First-principles data

Formula & Method & Conduction band step from the first layer to the second layer [eV] & Valence band step from the second layer to the first layer [eV] & Theoretical band gap of the first layer [eV] & Theoretical band gap of the second layer [eV] \\
\hline
junction between Si0.09375Ge0.90625 and Si0.46875Ge0.53125 on Ge(110) & HSE06 + spin-orbit coupling & -0.084 & 0.232 & 0.749 & 0.897 \\